Calculated properties

Compound; System; Functional; Remark; ⟨σ_ion v⟩ for Maxwellian electrons at kT_e = 2 eV [m³/s]; ⟨σ_ion v⟩ for Maxwellian electrons at kT_e = 3 eV [m³/s]; ⟨σ_ion v⟩ for Maxwellian electrons at kT_e = 5 eV [m³/s]; ⟨σ_ion v⟩ for Maxwellian electrons at kT_e = 10 eV [m³/s]
gaseous Ru(CO)4(py); name: tetracarbonyl(pyridine)ruthenium; binary-encounter-Bethe (BEB) theory on Hartree-Fock orbitals with an ωB97M-V threshold; not checked against measurements; 9.9e-16; 5.9e-15; 3.3e-14; 1.7e-13